First-principles data

[PET-OMAD-S (machine-learned potential)] ZrPtGa2 intermetallic (Pnma), neutral Ga vacancy defect (next to 3 Ga, 2 Pt and 4 Zr), 32-atom cell, from the pure elements: defect formation enthalpy ΔHf = 1.85 eV
[PET-MAD-S 1.6 (machine-learned potential)] Ba2IrPdIn4 intermetallic (Amm2), (110) face, 9.8 Å film: surface energy σ = 0.95 J/m^2
[r2SCAN+rVV10] cobalt palladium phosphide CoPdP (P4/nmm), Rh-on-Co substitution, 1 in 8: DOS within ~0.4 eV of EF = 0.270 states/eV per atom
[hybrid DFT (HSE06)] zirconium zinc nitride Zr2ZnN (R-3m), (11-20) face, 9.8 Å film: calculated VBM–CBM gap = 0.00 eV
[HSE06+D3(BJ)] SnPt2SSe5 (P3m1): calculated max. energy gap near EF = 0.545 eV, calculated HOMO-LUMO gap = 0.545 eV
[DFT-PBEsol] Rb2TeBrCl3I2 (Cm): harmonic mean of the directional hole effective masses = 1.140 mₑ, modulus of rigidity (Hill average) = 4.66 GPa, Young's modulus E in the Hill approximation = 12.11 GPa, maximum zone-centre vibrational frequency of the computational cell = 251.2 cm⁻¹, mixing energy relative to Rb2TeBr4I2 and Rb2TeCl4I2 in the I4/m structure = 1.366 meV per atom, VRH Poisson's ratio = 0.300
[DFT-PBEsol] CuIn2AsS2 (I-4m2): modulus of rigidity (Hill average) = 25.00 GPa, Young's modulus E in the Hill approximation = 66.72 GPa, C11 = 113.9 GPa, C12 = 35.08 GPa, C13 = 56.16 GPa, C33 = 83.86 GPa
[DFT-PBEsol] LaAsS(010) surface (Pnma), 5.9 Å film: surface energy σ = 1.32 J/m^2
[hybrid DFT (HSE06)] scandium gallium oxide Sc3GaO (P6_3/mmc), (10-10) face, 21.0 Å film (remark: doubtful: it includes the strain energy of another functional's geometry): surface energy σ = 1.28 J/m^2
[DFT-PBEsol] TmAg2In (Fm-3m), (110) surface, 9.7 Å film: mean nearest-neighbour distance = 2.921 Å, film thickness (nucleus to nucleus) = 8.086 Å, separation of the closest pair of atoms = 2.886 Å
[TASK] CuCo3Ni2S8 (R3m), neutral Cu-on-Ni antisite (6-fold site), 28-atom cell: DOS within ~0.4 eV of EF = 0.503 states/eV per atom
[DFT (r2SCAN)] Sb2OS2 (Cmc21), (100) surface, 7.7 Å film (remark: doubtful: the cells may differ in a second way, such as a distortion that only some of them made, so their differences needn't come from the stated change): ionization energy = 5.42 eV